{"compound": "ZnTe", "space_group": "F-43m", "system": "+0.5% uniaxial strain along [111]", "method": "LDA+SOC", "ΔE vs. the undeformed cell [meV per atom]": 0.181, "σ_uniaxial (tensile > 0) [GPa]": 0.435}
{"compound": "Y3Zr2TiN6", "space_group": "C2/m", "method": "AM05", "density of electronic states g(E) within roughly 0.4 eV on either side of the Fermi level [states/eV per atom]": 0.296}
{"compound": "V₄N₂PAs", "space_group": "P6̄m2", "method": "TM", "density of electronic states g(E) within roughly 0.2 eV on either side of the Fermi level [states/eV per atom]": 0.681}
{"compound": "Hg3ZnS2Te2", "space_group": "Pmm2", "system": "-2.4% biaxial strain in the (001) plane", "method": "r2SCAN+D3(BJ)", "ΔE vs. the undeformed cell [meV per atom]": 4.963, "average in-plane stress (tensile positive) [GPa]": -1.194}
{"compound": "YSnAs₂", "space_group": "P4/mmm", "method": "DFT-HSE06", "calculated band gap [eV]": 0.00}
{"compound": "CaMg3Se4", "space_group": "Cm", "system": "at 1 GPa", "method": "DFT (LDA)", "calculated direct band gap [eV]": 1.742}
{"compound": "Ca₂Pd₃As", "space_group": "R3̄m", "method": "SevenNet-l3i5 (machine-learned potential)", "bulk modulus B [GPa]": 93}
{"compound": "YPt₃P", "space_group": "P4mm", "system": "-3% (001) biaxial strain", "method": "PET-MAD-S 1.6 (machine-learned potential)", "atomic volume [Å3/atom]": 16.9}